Computed values

crystal & space group & case & functional & remark & result \\
\hline
t-phase Hf0.5Zr0.5O2 (P42/nmc) doped with 6.25% La (cation-site basis) and 3.12% F (anion-site basis) & - & zero pressure, one Hf15Zr15La2O62F2 SQS & r2SCAN+rVV10 & - & mean Bader charge of La 2.15 e; mean Bader charge of Hf 2.74 e; mean Bader charge of Zr 2.70 e; mean Bader charge of O -1.36 e; mean Bader charge of F -0.81 e \\
a-HfO2 with a surface OH coverage of 6.7 per nm² & - & tetrakis(dimethylamido)hafnium adsorbed on a full inhibitor layer of aniline (bound by aniline + OH* → C6H6N* + H2O; 4.2 per nm²), less one molecule per cell,, surface cell area 1.19 nm² & transition-state theory on optB88-vdW//r2SCAN+rVV10 & not checked against measurements; one patch of a glass that a learned potential made; with estimated vibrations & Arrhenius activation energy of molecular desorption (250 °C) 1.05 eV; log10 of the rate constant of molecular desorption in s⁻¹ (150 °C) 6.5; log10 of the rate constant of molecular desorption in s⁻¹ (250 °C) 9.0; log10 of the rate constant of molecular desorption in s⁻¹ (350 °C) 10.6 \\
CHF3 on AlN(0001) with 75% of top Al sites capped by NH2 and 25% by NH3 & - & undissociated, 1.00 molecules/nm² & r2SCAN+rVV10 & not checked against measurements; the slab has an unscreened polarization field & adsorption energy (negative if bound) -0.27 eV \\
bare amorphous InGaZnO4 & - & Cl atom (in Cl3Si; bonded to Si, and to Zn of the surface) of reacted SiCl4 (split into Cl3Si (on O and Zn) and Cl (on Ga)), coverage 0.86 per nm² & r2SCAN+rVV10 & one small patch, and a learned potential made the glass; other products may be lower & bond length Cl-Si 2.15 Å; bond length Cl-Zn (to the surface) 2.44 Å; height above the adsorbate-free surface's top heavy atom 0.6 Å \\
an adatom of Cs on free-standing monolayer 2H-WS2 & - & - & r2SCAN+rVV10 + spin-orbit coupling & a shallow level, mostly set by the cell's size; depends on the cell's size; such values missed their lab check & transition level above valence band (+1/0) 1.35 eV; transition level below conduction band (+1/0) 0.36 eV; transition level relative to the vacuum level (+1/0) -4.37 eV \\
Ga2O3 in the amorphous state & - & O atom (bonded to 3 Ga; 3.22 Å from the defect) at an O vacancy holding one H (charge -1; as H on metal; the missing O was bonded to 3 Ga; nearest metals Ga at 1.7 Å, Ga at 1.9 Å, Ga at 2.3 Å, Ga at 3.4 Å and Ga at 3.6 Å) & r2SCAN & not checked against measurements; a learned potential made the glass; metals trap two of the electrons, and in HSE06 such forms are almost never as stable as charge +1; without the cell's charged background, about 0.2 eV higher per unit of positive charge; with the core hole its sign may differ & initial-state O 1s binding-energy shift (relative to its element's mean in the defect-free film) 0.28 eV; initial-state O 1s binding-energy shift (relative to the same atom without the defect) 0.07 eV \\
the aqueous oxidation of the Si-Si bond of SiH2(OH)-SiH2PH2 (a cluster model of phosphorus-doped silicon) by H2O2 & - & 3 further explicit waters, etchant at 1 mol/L, multistep oxidation & r2SCAN-D4/SMD//B3LYP-D4 & this method missed its lab check & Gibbs energy of the reactant complex relative to the separated reactants (25 °C) 19.2 kJ/mol; Gibbs energy of the first intermediate relative to the separated reactants (adduct, 25 °C) 63.1 kJ/mol; Gibbs energy of the second transition state relative to the separated reactants (2 H transfers, 25 °C) 67.8 kJ/mol; Gibbs energy of the second intermediate relative to the separated reactants (adduct, 25 °C) 42.2 kJ/mol; Gibbs energy of the third transition state relative to the separated reactants (Si-O forms, Si-Si breaks, O-O breaks and 3 H transfers, 25 °C) 49.5 kJ/mol; Gibbs energy of the product complex relative to the separated reactants (25 °C) -512.1 kJ/mol \\
tetragonal (P42/nmc) phase of HfO2 doped with Dy on 6.25% of cation sites, with 1.56% of the O sites vacant for charge compensation & - & zero pressure, one Hf30Dy2O63 SQS & r2SCAN & not checked against measurements; the tetragonal cell has distorted in this method; 4f levels left out & theoretical band gap (counting any defect levels) 4.84 eV \\
a-InGaO (In:Ga = 1:1) & - & O atom (of a hydroxyl; neighbours Ga at 1.90 Å (which has 4 O), In at 2.28 Å (6 O), In at 2.56 Å (7 O); H at 0.979 Å; 0.98 Å from the defect) at interstitial H (charge +1; as a hydroxyl; nearest metals Ga at 2.4 Å, In at 2.7 Å, Ga at 3.0 Å, Ga at 3.0 Å and In at 3.1 Å), broadened by 1 eV, energy scale aligned to the experimental peak of ZnO & LAK with a full core hole on r2SCAN geometries & not checked against measurements; a learned potential made the glass & peak cross-section of the O K-edge absorption (1st of 3 peaks) 1.29 Mb; peak cross-section of the O K-edge absorption (2nd of 3 peaks) 1.01 Mb; peak cross-section of the O K-edge absorption (3rd of 3 peaks) 0.66 Mb \\
Tl & Fm-3m & r2SCAN structure & r2SCAN + spin-orbit coupling + Boltzmann transport with a constant mean free path & not checked against measurements; the lattice has imaginary phonons at 295 K in one or more functionals & transverse orbital magnetoresistance Δρ/ρ (averaged over three axes, with field times mean free path at 100 T nm) 0.69 %; transverse orbital magnetoresistance Δρ/ρ (averaged over three axes, with field times mean free path at 1000 T nm) 16 %; longitudinal orbital magnetoresistance Δρ/ρ (averaged over three axes, with field times mean free path at 100 T nm) 0.23 %; longitudinal orbital magnetoresistance Δρ/ρ (averaged over three axes, with field times mean free path at 1000 T nm) 5.5 % \\
the aqueous equilibrium [Fe(C6H5N3)(H2O)5]²⁺ ⇌ [Fe(C6H4N3)(H2O)5]⁺ + H⁺ & - & ligand, in any protonation state: benzotriazole & PBE0-D3(BJ)/SMD//B3LYP-D4 with no outer waters and a literature proton hydration energy & the same calculation in ωB97M-V/SMD missed its lab check; the method's mean absolute error on like measurements is 4.1 log units & pKa at 25 °C 7.0 \\
4H-SiC & - & H interstitial (H_i), 4H polytype, charge 0, spin 1/2, about C3v symmetry, nucleus: C with 4 Si at 1.88 to 1.89 Å, 2.31 Å from the atom with the most spin, mean of 3 alike & HSE06 & this charge is never the stable one & isotropic ¹³C hyperfine coupling a 17.5 MHz; axial ¹³C hyperfine coupling b (A∥ = a + 2b) 4.18 MHz; net spin on the atom (in its Voronoi cell) 0.037 electrons; net s spin on the atom (in its PAW sphere) 0.003 electrons; net p spin on the atom (in its PAW sphere) 0.019 electrons \\
bare Ru(0001) surface & - & methoxo(methyl)bis(methylcyclopentadienyl)hafnium adsorbed on a full inhibitor layer of bis(dimethylamino)dimethylsilane (bound by SiMe2(NMe2)2 → SiC6H17N2* + ½ H2; 1.9 per nm²), surface cell area 1.57 nm² & transition-state theory on r2SCAN+rVV10 & not checked against measurements; with estimated vibrations & Arrhenius activation energy of molecular desorption (250 °C) 0.71 eV; log10 of the prefactor of molecular desorption in s⁻¹ (250 °C) 18.8; log10 of the rate constant of molecular desorption in s⁻¹ (150 °C) 10.3; log10 of the rate constant of molecular desorption in s⁻¹ (250 °C) 12.0; log10 of the rate constant of molecular desorption in s⁻¹ (350 °C) 13.0 \\
an isolated pair of neutral Os and Au atoms & - & lowest electronic state found, head-on collision, by centre-of-mass energy & scalar-relativistic CCSD(T) & not checked against measurements; lacks spin-orbit coupling, which matters here & distance of closest approach (at 10 eV) 1.744 Å; distance of closest approach (at 30 eV) 1.520 Å; distance of closest approach (at 100 eV) 1.253 Å \\
Ca and Si co-doped wurtzite AlN (4.17% and 4.17% of cation sites, respectively) & - & 0 GPa, Al44Ca2Si2N48 quasirandom supercell, single configuration, one polar domain & r2SCAN & not checked against measurements & piezoelectric constant e33 1.44 C/m²; piezoelectric constant e31 -0.56 C/m²; piezoelectric constant e15 -0.33 C/m²; piezoelectric constant e31,f of a clamped film -0.99 C/m² \\
post-reactive complex for WCl5 + SiH(NH2)3 → WHCl4 + SiCl(NH2)3 (gas phase) & - & doublet; second reactant: a molecular model of a hydride on nitride; surface modeled: silicon nitride & ωB97M-V//ωB97X-D3(BJ) & not checked against measurements; strong spin-orbit coupling is left out & enthalpy at 298 K relative to the separated reactants -136.0 kJ/mol \\